S substituting for Al at the Σ3 (112)[1-10] symmetric tilt grain boundary in L12 Al3Sc, one solute atom per 1.64 nm² by PBEsol (remark: not checked against measurements; the cut leaves faces that lie above the crystal's plain ones) => Rice-Wang change in the work of separation per solute atom (negative if embrittling) (solute at its most stable site on either fracture surface) -1.46 eV
Sn at the Σ13 (431)[-111] symmetric tilt grain boundary in bcc Mo, solute coverage of one atom per 1.01 nm² by RPBE (remark: only its sign in r2SCAN was checked against measurements) => Rice-Wang change in the work of separation per solute atom (negative if embrittling) (solute left where the cleavage finds it) -1.56 eV